Computed values

With DLPNO-CCSD(T)/CBS//B3LYP-D4 plus ωB97M-V/SMD solvation, we obtain for Si–O bond cleavage in Si(OH)$_3$-OSiH$_3$ (a cluster model of SiO$_2$) by OH⁻ in aqueous solution (2 further explicit waters, etchant at 1 mol/L, associative path) (remark: this method missed its lab check) an effective activation Gibbs energy at 25 °C (maximum rise above the lowest preceding minimum, reactants included) of 52.9 kJ/mol and a log10 k (Eyring, per bond, k in s⁻¹, 25 °C, 1 M etchant) of 3.5. With HSE06 on r²SCAN geometries, we obtain for an O atom (bonded to 1 Ga and 3 Zn; to 1 In, 1 Ga and 2 Zn without the defect; 2.46 Å from the defect) at interstitial H (charge -1; as a hydroxyl; nearest metals Zn at 2.3 Å, Ga at 2.4 Å, Zn at 2.6 Å, Ga at 2.7 Å and Zn at 2.7 Å) in InGaZnO$_4$ in the amorphous phase (remark: such values missed their lab check; a learned potential made the glass; the structure isn't a minimum in HSE06; it may ionize in a larger cell; metals trap two of the electrons, and in HSE06 such forms are almost never as stable as charge +1; includes a lasting rearrangement of the glass) a ¹⁷O QCC (C_Q) of -3.41 MHz. With r2SCAN, we obtain for an O vacancy with added Cl near the interface of amorphous Al2O3 on amorphous In3GaZn2O8 (0.4 Å into the amorphous Al2O3 from interface 1) (remark: one site in one model; shallow levels aren't counted) a lowest-formation-energy charge state across the whole amorphous In$_3$GaZn$_2$O$_8$ band gap of 1 e. Calculations on SiF$_2$(ads) on IrSi(011) (b < a < c setting) with outermost Si layer with rev-vdW-DF2 (remark: this method missed its lab check on binding energies) yield a harmonic Gibbs free energy of adsorption at 10 Pa and 200 °C of -1.50 eV, a harmonic Gibbs free energy of adsorption at 10 Pa and 300 °C of -1.24 eV and a harmonic Gibbs free energy of adsorption at 10 Pa and 400 °C of -0.98 eV. Calculations on Ca$_\text{Si}$ in 4H-SiC (on the quasi-cubic site of Si, net spin 1 μB at charge +1 and 2 μB at charge 0) with DD-r²SCAN (remark: the spin is unsure; may be a broken-symmetry spin state; such values missed their lab check) yield a vertical luminescence energy for conduction-band electron capture, initial defect charge +1 of 2.41 eV, a vertical electron photoionization energy of the defect in charge state 0 of 3.15 eV, an E$_{em}$ for hole capture at q = 0 (vertical, if radiative) of 0.35 eV and an E$_{abs}$ for hole photoemission to the valence band from q = +1 (vertical) of 1.09 eV. With r2SCAN, we obtain for interstitial Ni in zinc-blende GeSi (F-43m) a Bader charge of the Ni atom in charge state 0 of -0.19 e. With rev-vdW-DF2//r²SCAN+rVV10, we obtain for the reaction N-H* + RuO4 → N-RuO3(OH)* on NH$_2$-functionalized α-cristobalite SiO$_2$(101) (4.9 groups nm⁻²) (1.63 nm² cell) (remark: r2SCAN+rVV10 missed its lab check on barriers; the slab has a lower form; the surface is metastable, as it has a lower form) an activation energy from the adsorbed state of 1.32 eV and a transition-state energy relative to the separated reactants of 0.99 eV. With r²SCAN-D4//ωB97X-D3(BJ), we obtain for the gas-phase dissociative ionization e⁻ + InH2 → InH + H⁺ + 2 e⁻ (remark: not checked against measurements) a reaction threshold energy from thermochemistry at 0 K of 15.17 eV. With r²SCAN+rVV10, we obtain for layered hexagonal (held flat) Al0.67Sc0.33N with La on 8.33% of the cation sites (clamped to the wurtzite phase's (0001) plane at +3% biaxial strain, one quasi-random Al28Sc16La4N48 cell) (remark: not checked against measurements) an energy difference from the wurtzite film, E − E$_{film}$(wurtzite) of 147.3 meV per formula unit. With r²SCAN+rVV10, we obtain for antipolar orthorhombic (Pbca) ZrO2 with Ba on 6.25% of the cation sites and compensating vacancies on 3.12% of the O sites (stress-free, one quasi-random Zr30Ba2O62 cell) (remark: not checked against measurements) a shortest lattice parameter of the pseudocubic cell of 5.029 angstrom, an intermediate axis length of the pseudocubic unit cell of 5.150 angstrom and a length of the longest pseudocubic cell edge of 5.305 angstrom. Calculations on W-substitutional Ge in freestanding ML 2H-WS$_2$ with HSE06 (remark: such sites, shapes and spins missed their lab check) yield a net Bader charge of Ge in the -1 charge state of 1.39 e, a net spin polarization N_↑ − N_↓ in the -2 charge state of 0.0 Bohr magnetons, a Ge–S bond length to the nearest neighbor (q = -2) of 2.40 angstrom and a net Bader charge of Ge in the -2 charge state of 1.42 e. With r²SCAN+rVV10, we obtain for H_ad–Nb_Mo complex, free-standing 2H-phase MoS$_2$ single layer (remark: the same atoms are lower as another defect; such values missed their lab check) a (−/0) level relative to the valence band maximum of 1.99 eV, a (−/0) level's depth below the conduction band minimum of -0.23 eV and an ε(0/-1) vs. vacuum of -4.17 eV. Calculations on monoclinic (P21/c) ZrO2 with Y on 12.5% of the cation sites and compensating vacancies on 3.12% of the O sites, with the dopants filling adjacent cation planes in turn, normal to the polar phase's c axis (stress-free, Zr28Y4O62 cell) with HSE06 on r²SCAN+rVV10 geometries (remark: not checked against measurements; the polar phase is strongly distorted) yield a relative energy (polar Pca2_1 phase = 0) of -33.6 meV per formula unit. Calculations on thermal ALD of Al3Sc on Al/Sc-terminated Al3Sc(111) from ScCp2Cl, then Al(N(CH3)2)3, then H2 (doses: 10 Pa for 2 s then 100 Pa for 10 s then 100 Pa for 10 s, with 5 s purges) with a mean-field microkinetic model on rev-vdW-DF2 (worse than guessing on published processes) (remark: this model missed its lab check; the model has no sink for the precursor's carbon, so any that stays limits growth; saturation is unsure, as dense layers rebuild the surface; no growth of Al3Sc, with solid ScN favoured; that may be false, as this functional puts deposition too far uphill) yield a net per-cycle Al growth at 100 °C of 0.00 atoms/nm² and a net per-cycle Sc growth at 100 °C of 0.00 atoms/nm². Calculations on an O atom (bonded to 1 In, 1 Ga and 1 Zn at 1.85 to 2.14 Å) in amorphous In-Ga-Zn oxide (In:Ga:Zn = 4:2:3) (defect-free, quenched sample 4) with r²SCAN with semicore states (remark: such values missed their lab check; a learned potential made the glass) yield a ¹⁷O QCC (C_Q) of 5.05 MHz. Calculations on the gas-phase dissociation SiH3(CH2SiMe3)⁺ → SiH2(CH2SiMe3) + H⁺ with ωB97M-V//ωB97X-D3(BJ) (remark: not checked against measurements) yield an energy of dissociation at 0 K of 8.17 eV. With ωB97X-D3(BJ), we obtain for gaseous GaCl2(StBu)⁻ (doublet, anion of: (tert-butanethiolato)dichlorogallium) a Hirshfeld charge q(Ga) of 0.13 e, a least positive Hirshfeld partial charge among the chlorine atoms of -0.38 e, a maximum Hirshfeld partial charge among the Cl atoms of -0.37 e, a Hirshfeld charge on the tert-butanethiolato ligand of -0.38 e, a Hirshfeld spin density on Ga of 0.64 and a lowest integrated spin density on a single Cl atom (Hirshfeld partitioning) of 0.09. Calculations on HI adsorbed on the clean, buckled-dimer Si(100)-p(2×2) surface (coverage 0.85 per nm², intact) with r²SCAN+rVV10 (remark: at best metastable, as a reacted form is lower in r2SCAN+rVV10) yield a shortest adsorbate-surface I(ads)···Si(surf) contact (non-bonded) of 3.43 angstrom and a largest I-H bond length change upon adsorption of 0.022 angstrom. Calculations on the reaction Si-H + HBr → Si-Br + H2 of one molecule with one Si-H bond in a-SiN:H ([H] = 20 at.%, cell composition Si$_{44}$N$_{62}$H$_{26}$) (at one 1.47 Å bond picked as typical, with the attacked Si bonded to 1 H and 3 N, and the leaving H to 1 Si) with r²SCAN+rVV10 (remark: not checked against measurements; the glass is a bond-switching model) yield a pre-reactive complex energy relative to the separated reactants (free molecule and empty glass) of 0.53 eV. With PBEsol on HSE06 geometries, we obtain for Cu$_\text{Hf}$ in monoclinic HfO$_2$ (charge -1, spin 1, about C1 symmetry, nucleus: Hf with 7 O at 2.04 to 2.24 Å, 3.08 Å from the atom with the most spin) (remark: the ground state is unsure) a net spin within the atom's Voronoi cell of -0.002 electrons. Calculations on an O atom (bonded to 1 Ga and 3 Zn; to 1 Ga and 2 Zn without the defect; 3.25 Å from the defect) at interstitial H (charge -1; as a hydroxyl; nearest metals Zn at 2.5 Å, Zn at 2.6 Å, Zn at 2.6 Å, In at 2.9 Å and In at 2.9 Å) in amorphous oxide with a metal composition of In:Ga:Zn = 5:1:3 with LAK on r²SCAN geometries (remark: such values missed their lab check; a learned potential made the glass; metals trap two of the electrons, and in HSE06 such forms are almost never as stable as charge +1; includes a lasting rearrangement of the glass) yield a ¹⁷O QCC (C_Q) of 3.10 MHz. Calculations on missing oxygen atom in amorphous In-Ga-Zn oxide with In, Ga and Zn in the atomic ratio 1:2:1 (mean over 3 sites with 3 Ga around the O site) with HSE06 (remark: a learned potential made the glass; not checked against measurements; the RPA puts such levels lower in energy) yield a (0/2+) level's depth below the conduction band minimum of 0.30 eV, a position of the +2/0 charge-state transition below the conduction band bottom, once each charge state has taken any downhill hop of -0.05 eV and an E$_{CBM}$ − E(+2/0) with both charge states at the same site of 0.30 eV. With rev-vdW-DF2 on r²SCAN+rVV10 geometries, we obtain for one Ne atom in OSG (SiCOH) with one methyl group per Si atom (modeled as Si$_{22}$C$_{22}$O$_{33}$H$_{66}$) (at one cell's bottleneck, centred 1.87 Å from the nearest atom of the undisturbed glass, closest contact Ne to H 2.29 Å) (remark: not checked against measurements; the glass is a bond-switching model; the gas only turns or shifts at the saddle) an energy barrier for permeation from the gas phase to the highest saddle point on the most favourable path through the glass of 0.09 eV and an E$_a$ for diffusion (highest transition state on the easiest route through the glass vs. the most stable site) of 0.20 eV. Calculations on the reaction Mo(PhEt)* → Mo* + PhEt* on Mo(110) precovered with 8.0 O per nm² (1.12 nm² cell, PhEt: ethylbenzene) with optB88-vdW//rev-vdW-DF2 (remark: the same calculation in rev-vdW-DF2 missed its lab check on clean surfaces' barriers; the layer rearranges into a higher form than its reference, and a lower one may exist; only an estimate, as no saddle converged) yield a transition-state energy relative to the separately adsorbed products of 1.43 eV.